Simulation summary

Crystal	Symmetry	Theory	Result	measured
SnOHBr	C2/m	r2SCAN+rVV10	density 4.88 g/cm³; energy above competing phases 6 meV/atom; cohesive energy 3.61 eV/atom	-
Sc5Si4	Cmce	r²SCAN	density 3.22 g/cm³; energy above competing phases 45 meV/atom; cohesive energy 5.11 eV/atom; states at Fermi level 0.41 per eV per atom	-
LaHCl₂	P6₃/mmc	rev-vdW-DF2	density 3.89 g/cm³; energy above competing phases -8 meV/atom	-
InCoSc₂	P4/mmm	GGA-PBEsol	density 6.01 g/cm³; energy above competing phases 9 meV/atom; states at Fermi level 0.46 per eV per atom	-
Sc₄SbTe₃	Cmmm	r2SCAN+rVV10	density 5.62 g/cm³; energy above competing phases 49 meV/atom; cohesive energy 4.65 eV/atom; states at Fermi level 0.61 per eV per atom	-
NaTeF₅ (sodium pentafluorotellurate(IV))	Pnma	r2SCAN+rVV10	density 3.97 g/cm³; energy above competing phases -40 meV/atom; cohesive energy 3.70 eV/atom	-
Al₃Mn	I4/mmm	r2SCAN+rVV10	density 3.95 g/cm³; energy above competing phases 4 meV/atom; cohesive energy 3.89 eV/atom; states at Fermi level 0.39 per eV per atom	Al3Mn (phase not stated): density 3.896 g/cm³ (X-ray)
SnHf₃C	Cmcm	r²SCAN	density 12.17 g/cm³; energy above competing phases -26 meV/atom; cohesive energy 6.71 eV/atom; states at Fermi level 0.41 per eV per atom	-
Ni2Se	Cmcm	r²SCAN	density 6.78 g/cm³; energy above competing phases 50 meV/atom; cohesive energy 4.12 eV/atom; states at Fermi level 0.68 per eV per atom	-
Na6InSn2	Cmcm	r²SCAN	density 3.42 g/cm³; energy above competing phases 29 meV/atom; cohesive energy 1.92 eV/atom; states at Fermi level 0.21 per eV per atom	-
rock-salt zirconium(IV) carbide	Fm3̄m	r2SCAN+rVV10	density 6.59 g/cm³; energy above competing phases -70 meV/atom; cohesive energy 7.88 eV/atom; states at Fermi level 0.13 per eV per atom	density 6.6 g/cm³ (cubic, 293 K), cohesive energy 360 kcal/mol, or 7.81 eV per atom
CrTaB₄	P6/mmm	r²SCAN	density 8.89 g/cm³; energy above competing phases 7 meV/atom; cohesive energy 6.56 eV/atom; states at Fermi level 0.20 per eV per atom	-
fcc platinum	-	r2SCAN+rVV10	density 21.43 g/cm³; energy above competing phases 1 meV/atom; cohesive energy 6.12 eV/atom	density 21.45 g/cm³ (native platinum), cohesive energy 5.852 eV per atom (sublimation energy)
Tl₃AsO₄ (thallous arsenate)	P6₃	r2SCAN+rVV10	density 7.92 g/cm³; energy above competing phases -80 meV/atom; cohesive energy 3.86 eV/atom	-
ordered Ga₀.₂₅Al₀.₇₅P	P4̄3m	r²SCAN	density 2.78 g/cm³; energy above competing phases 3 meV/atom; cohesive energy 4.08 eV/atom	-
Li2Fe3F8	P-1	r2SCAN+U	density 3.82 g/cm³; energy above competing phases 29 meV/atom	-